BMg2Pd2Pt4 (space group I4/mmm) by DFT-HSE06 → calculated band gap 0.00 eV
magnetite (Fe3O4) (space group Fd-3m) by DFT-PBEsol (remark: doubtful: the run may have ended in a false, metastable or unconverged electronic or spin state) → highest spin magnetic moment among all atomic sites 3.148 μ_B; vs experimental value: ordered moment = 3.82 μB (single crystal, for Fe, 298 K, A (tetrahedral) site, 1.2% Ti, room temperature uncertain)
MoN (space group P63/mmc), -0.75% axial strain in the [0001] direction by DFT-r2SCAN → mean density of states in a window of roughly ±0.2 eV centred on EF 0.356 states/eV per atom, E_strain 1.231 meV atom⁻¹, uniaxial tensile stress (negative in compression) -5.249 GPa
K2MgZrS4 (space group P2/m) by DFT-PBEsol → E_form -1.51 eV/atom